{"formula": "fluorinated α-Al₂O₃(0001) with 10.2 F/nm²", "case": "reaction Al(OCH3)2* + F* → Al vacancy + AlF(OCH3)2(g) at a top Al atom (originally bonded to 3 F and 3 O), rebuilt surface, 1.37 nm² simulation cell", "xc": "HSE06-D3(BJ)//r2SCAN+rVV10", "remark": "not checked against measurements; the starting site has a lower form; the surface has many rebuilt forms, and lower ones may exist", "E_des of the etch product [eV]": 6.31}
{"formula": "Cl-terminated (-111) surface of monoclinic HfO₂ with 9.2 Cl atoms per nm²", "case": "reaction Hf(THF)* + 4 Cl* → Hf vacancy + HfCl4(THF)(g) at a top Hf atom (originally bonded to 4 O and 3 Cl), 1.31 nm^2 surface supercell", "xc": "ωB97M-V//r2SCAN+rVV10", "remark": "not checked against measurements; includes the strain of a crowded layer; may include a rearrangement of the surface", "E_des of the etch product [eV]": 2.10}
{"formula": "5-fold site of α-AlF₃(01-12)", "case": "reaction Al(CO)* + 3 F* → Al vacancy + AlF3(CO)(g) at a top Al atom (originally bonded to 5 F), 1.92 nm^2 surface supercell", "xc": "HSE06-D3(BJ)//r2SCAN+rVV10", "remark": "not checked against measurements", "E_des of the etch product [eV]": 5.44}
{"formula": "clean bixbyite In₂O₃(111)", "case": "reaction In(OiPr)3* + 3 H* (on O) → In vacancy holding 3 H + In(OiPr)3(g) at a top In atom (originally bonded to 5 O), 1.78 nm^2 surface supercell", "xc": "r2SCAN+rVV10", "remark": "not checked against measurements; a state may be metastable", "E_des of the etch product [eV]": 4.59}
{"formula": "HfF4(100)", "case": "reaction Hf(hfac)4* → Hf vacancy + Hf(hfac)4(g) at a top Hf atom (originally bonded to 6 F), 1.52 nm² cell", "xc": "rev-vdW-DF2//r2SCAN+rVV10", "remark": "not checked against measurements; a state may be metastable; crowded by its periodic images", "E_des of the etch product [eV]": 0.82}